Within B3LYP-D4/C-PCM with no outer waters, aqueous [Fe(C4H5NO4)(H2O)3]⁺ (octahedral, sextet, ligand bound by 1 amine N and 2 carboxyl O; ligand, in any protonation state: iminodiacetate) is found to have an iron–carboxyl oxygen bond length of 1.951 Å, a d(Fe–N_amine) of 2.182 Å, a shortest Fe–O(water) distance of 2.082 Å and a maximum Fe–O distance to coordinated water of 2.109 Å.
Within B3LYP-D4/C-PCM with no outer waters, [Fe(C2H4NO2)(OH)(H2O)3]+ in aqueous media (octahedral, sextet, ligand bound by 1 amine N and 1 carboxyl O; ligand, in any protonation state: glycinate) is found to have an iron–carboxyl oxygen bond length of 2.023 Å, a d(Fe–N_amine) of 2.156 Å, a Fe–O(hydroxide) bond distance of 1.848 Å, a shortest Fe–O(water) distance of 2.115 Å and a maximum Fe–O distance to coordinated water of 2.138 Å.
Within B3LYP-D4/C-PCM with no outer waters, aqueous [Fe(C2H3O2)(H2O)5]²⁺ (octahedral, sextet, ligand bound by 1 carboxyl O; ligand, in any protonation state: acetate) is found to have an iron–carboxyl oxygen bond length of 1.904 Å, a shortest Fe–O(water) distance of 2.038 Å and a maximum Fe–O distance to coordinated water of 2.099 Å.
Within B3LYP-D4/C-PCM with no outer waters, aqueous [Fe(C2O4)3]³⁻ (distorted octahedral, sextet, ligand bound by 6 carboxyl O; ligand, in any protonation state: oxalate) is found to have an iron–carboxyl oxygen bond length of 2.035 Å.